Computed values

Compound, Symmetry, System, Functional, Result
Hf3Zr3Al6C10, P3m1, at 5 GPa, DFT (PBE), lattice constant a 3.321 Å; lattice constant c 27.34 Å; density 6.937 g/cm³; mean distance to the nearest neighbour 2.129 Å; shortest distance from Al to its first shell of neighbours 1.917 Å; longest distance from Al to its first shell of neighbours 2.046 Å
Cs₂ClBr, "R3̄m, no. 166", -, DFT (PBE), lattice constant a 5.110 Å; lattice constant c 25.09 Å; density 3.347 g/cm³; mean distance to the nearest neighbour 3.590 Å